Computed values

Q: What does HSE06 ΔSCF on r2SCAN+rVV10 geometries give for a surface Zn atom (bonded to 3 O, and to S of the adsorbate; 1.5 Å below the adsorbate-free surface's top heavy atom; one of 2 alike) beside reacted EtSH (split into C2H5S (on Zn) and H (on O)) on InGaZnO4 (amorphous, bare surface) (surface coverage 0.86 nm⁻²) (remark: its lab check passed, but had no case like this; one small patch, and a learned potential made the glass; other products may be lower)?
A: The ΔE_B(Zn 2p3/2) relative to the substrate line is 0.11 eV.